DFT results

* KMg2BO3F2 [R32, rhombohedral]: DFT-PBEsol ΔH_f -2.8 eV/atom
* CaMg2Ir [Cmcm]: DFT (LDA) (remark: doubtful: it includes the strain energy of another functional's geometry) ΔH_f -0.3 eV/atom
* lithium niobate-type zinc metagermanate: RPA@r2SCAN ΔH_f -1.8 eV/atom
* PbZn4S5 [I4/mmm, tetragonal]: DFT-r2SCAN ΔH_f -0.5 eV/atom
* TaW4S9Te [R3m, rhombohedral]: rev-vdW-DF2 ΔH_f -0.9 eV/atom
* Sr4SbAsBr2 [P2_1/m, monoclinic]: PET-OMat-S (machine-learned potential) ΔH_f -1.6 eV/atom
* silver(I) cyanide (AgCN) [P6mm, hexagonal]: PET-MAD-S 1.6+D3(BJ) (machine-learned potential) (remark: doubtful: it relaxed to a cell whose proportions differ from the given one's by over 8%) ΔH_f 0.5 eV/atom [experiment: AgCN (trigonal, R3m): formation enthalpy = 146 kJ/mol (298 K)]
* WCoNi6 [Fmmm]: DFT-r2SCAN (remark: doubtful) ΔH_f 0.0 eV/atom
* Ag2HgGeSe3Te [Cm]: DFT-PBEsol ΔH_f -0.1 eV/atom
* BaFe2Si [P6_3/mmc, hexagonal]: DFT-HSE06 (remark: doubtful: the cell isn't fully relaxed) ΔH_f 0.0 eV/atom
* Al3TeSe2 [C2/m, monoclinic]: rev-vdW-DF2 ΔH_f -0.6 eV/atom
* HfCr4Al3 [P4/mmm, tetragonal]: DFT-HSE06 (remark: doubtful: it relaxed to a cell whose proportions differ from the given one's by over 8%) ΔH_f 0.0 eV/atom